| Formula | Space group | System | Theory | Formation enthalpy [eV/atom] | lab value |
|---|---|---|---|---|---|
| KNaSe3 | #36 | - | r2SCAN | -0.85 | - |
| CaSn(BO3)2 | R-3 | - | r2SCAN+rVV10 | -2.68 | - |
| Na2ThP2 | #164 | - | r2SCAN+rVV10 | -1.03 | - |
| LiBiSe2 | #166 | - | r2SCAN+rVV10 | -0.83 | - |
| La2SiICl | #12 | - | r2SCAN+rVV10 | -1.62 | - |
| BiRhO3 | #63 | - | r2SCAN | -1.10 | - |
| Pd4Cu3In | #229 | - | r2SCAN | -0.28 | - |
| natisite-type Na2TiGeO5 | - | - | r2SCAN | -2.44 | - |
| Ca2Mg3Hg3 | #193 | non-spin-polarized | r2SCAN | -0.28 | - |
| CsTlO(CO3) | #174 | - | r2SCAN | -1.33 | - |
| SnSO4 (stannous sulfate) | #11 | - | r2SCAN+rVV10 | -1.50 | SnSO4 (Pnma): formation enthalpy -887 kJ/mol (298.15 K) |
| TlAl3(BO3)4 | #155 | - | r2SCAN | -2.66 | - |
| CaCdIn2 | P4/mmm | - | r2SCAN | -0.36 | - |
| K3TaO4 | P-62m | - | r2SCAN | -2.33 | - |
| Li2Sb | Pmmn | - | r2SCAN | -0.66 | - |
| Li2SrNF | Cmcm | - | r2SCAN+rVV10 | -1.65 | - |
| ThNi2 | P6/mmm | - | r2SCAN | -0.37 | - |
| La (lanthanum) | #166 | - | LDA | 0.00 | - |
| Li3LuF6 | R3 | - | r2SCAN+rVV10 | -3.62 | - |
| 1T-Nb2CS2 | #164 | - | r2SCAN | -1.03 | - |
| Tb2MgPd | #123 | - | r2SCAN | -0.51 | - |
| CuIn2 | #64 | - | r2SCAN | -0.06 | - |
| NaMnCl3 (sodium manganese trichloride) | #148 | - | r2SCAN+U+rVV10 | -1.81 | formation enthalpy -214.5 kcal/mol (298 K, solution calorimetry) |
| In3NbTe4 | #217 | - | r2SCAN+rVV10 | -0.24 | - |